First-principles data

## CLa3O2 (P-3m1), face: (0 1 2)
r²SCAN results
surface energy of the lowest termination of (012): 0.75 J/m²
work function of the lowest termination of (012): 2.39 eV